| Formula | Symmetry | System | Functional | Remark | Result |
|---|---|---|---|---|---|
| NbBiSn2O6 | Amm2, no. 38 | - | r²SCAN | - | ΔE_f -1.75 eV atom⁻¹ |
| ordered InP0.2As0.8 | I-4m2, no. 119 | - | vdW-DF | - | calculated energy gap 0.00 eV |
| FeTaSe4 | - | sheet, +3.6% uniaxial strain along a shortest lattice vector | r²SCAN | - | density of states within about 0.2 eV of the Fermi energy 0.252 states/eV per atom; strain energy per atom 11.90 meV per atom; 2D uniaxial stress σ (positive in tension) 3.176 N/m |
| TaSi4C5 | P3m1, no. 156 | under biaxial strain of +1.5% in the (0001) plane | r²SCAN | - | lattice strain perpendicular to the (0001) planes -0.534 % |
| A15 Cr3Ge | - | -3% [110] uniaxial strain | GGA-PBE | - | average volume per atom 11.8 Å^3/atom |
| ordered Mg0.625Zn0.375O | R3m, no. 160 | - | PW91 | - | ΔE_f -2.38 eV atom⁻¹ |
| Sr2KAsI2 | P-6m2, no. 187 | - | PET-MAD-S 1.6 (machine-learned potential) | - | elastic stiffness constant C44 13.44 GPa; Voigt-Reuss-Hill Poisson ratio ν_VRH 0.287; polycrystalline P-wave velocity 3.099 km s⁻¹; polycrystalline transverse sound velocity 1.694 km s⁻¹; Debye temperature derived from elastic moduli 167.2 K |
| CdCl2-type NiCl2 | R-3m | -1% biaxial strain in the (0001) plane | LDA (VWN) | - | net magnetic moment μ 0.67 μ_B/atom |
| ordered Ga0.5Al0.5N | P3m1, no. 156 | ordered P3m1 structure with 17% unlike-atom pairs | LDA | doubtful: it includes the strain energy of another functional's geometry | ΔE_f -1.19 eV atom⁻¹ |
| ordered Al0.5Ga0.5As | P3m1, no. 156 | - | GGA-PBEsol | - | average volume per atom 22.8 Å^3/atom |
| ordered Sn2.5Ge0.5C2 | R3m, no. 160 | at 5 GPa | revTPSS | - | density of states within about 0.2 eV of the Fermi energy 0.165 states/eV per atom |
| SnZn4SiO8 | F-43m, no. 216 | - | HSE06@PBE | - | calculated energy gap 3.23 eV |